First-principles data

Sr₂AlTaO₆ (P4/mmm), +2.4% shear strain between [001] and [100] by DFT (PBE) (remark: doubtful) -> directional harmonic mean hole mass ⟨1/m_h*⟩⁻¹ 1.266 m₀
KAgAlF₅ (Pmmm), +2.25% shear strain between [001] and [100] by DFT (PBEsol) (remark: doubtful) -> directional harmonic mean hole mass ⟨1/m_h*⟩⁻¹ 4.947 m₀
columbite TiO₂ by DFT (PBE) -> directional harmonic mean hole mass ⟨1/m_h*⟩⁻¹ 1.534 m₀ [expt.: TiO2 (anatase, I41/amd): hole mass 0.8 m_e (298 K)]
GaAl₂P₃ (I4̄m2) by DFT (PBE) -> directional harmonic mean hole mass ⟨1/m_h*⟩⁻¹ 0.295 m₀
YInGa2O6 (P-3m1) by LAK -> directional harmonic mean hole mass ⟨1/m_h*⟩⁻¹ 2.071 m₀
GaAlO3 (R3m), -1% biaxial strain in the (0001) plane by DFT (PBEsol) -> directional harmonic mean hole mass ⟨1/m_h*⟩⁻¹ 0.793 m₀, strain energy per atom 3.440 meV/atom, average in-plane stress (tensile positive) -5.424 GPa
Mg₂CdCaTe₄ (Cm) by r2SCAN meta-GGA (remark: doubtful) -> directional harmonic mean hole mass ⟨1/m_h*⟩⁻¹ 0.699 m₀
Ti₂SiGeN₄O₂ (P1), +0.5% biaxial strain in the (001) plane by DFT (PBEsol) (remark: doubtful) -> directional harmonic mean hole mass ⟨1/m_h*⟩⁻¹ 1.749 m₀
GeZrO₄ (P4̄m2) by DFT (PBE) (remark: doubtful) -> directional harmonic mean hole mass ⟨1/m_h*⟩⁻¹ 1.547 m₀
zinc-blende GaP (F4̄3m) by DFT (PBEsol) -> directional harmonic mean hole mass ⟨1/m_h*⟩⁻¹ 0.191 m₀ [expt.: hole mass 0.5 m_e (298 K)]
WMo₃S₃Te₅ (Pm) by DFT-LDA -> directional harmonic mean hole mass ⟨1/m_h*⟩⁻¹ 2.129 m₀
M'-YTaO₄ (P2/c) by TPSS -> directional harmonic mean hole mass ⟨1/m_h*⟩⁻¹ 1.925 m₀
Ag₂TeO₃ (C2/m), -3% uniaxial strain along [100], other dimensions held by DFT (PBE) (remark: doubtful) -> directional harmonic mean hole mass ⟨1/m_h*⟩⁻¹ 1.333 m₀
In₂Al₅As₅Sb₂ (R3m) by DFT (PBE) (remark: doubtful: the gap is so narrow that the bands may be inverted) -> directional harmonic mean hole mass ⟨1/m_h*⟩⁻¹ 0.121 m₀
Ga₆AlN₇ (C2/m), -0.5% biaxial strain in the (100) plane by r2SCAN meta-GGA (remark: doubtful) -> directional harmonic mean hole mass ⟨1/m_h*⟩⁻¹ 0.713 m₀
Y₃Si₆N₁₁ (P4bm), +3% biaxial strain in the (001) plane by r2SCAN meta-GGA -> directional harmonic mean hole mass ⟨1/m_h*⟩⁻¹ 1.960 m₀, strain energy per atom 24.57 meV/atom, average in-plane stress (tensile positive) 10.87 GPa